Calculated properties

We ran PBEsol on HSE06 geometries on a C–Lu defect pair ($\mathrm{C_{O}}$–$\mathrm{Lu_{Hf}}$) in monoclinic HfO$_{2}$ [P2$_{1}$/c, monoclinic] (charge 0, spin 1/2, on the O site with 3 Hf at a mean 2.08 Å, about C1 symmetry, nucleus: Hf with 6 O at 2.07 to 2.27 Å and 1 C at 2.22 Å, 2.22 Å from the atom with the most spin) (remark: the isotropic part lacks core polarization) and found that its isotropic component of the ¹⁷⁷Hf hyperfine tensor is -15.3 MHz and its ¹⁷⁷Hf anisotropic hyperfine parameter b (A∥ = a + 2b) is 1.33 MHz.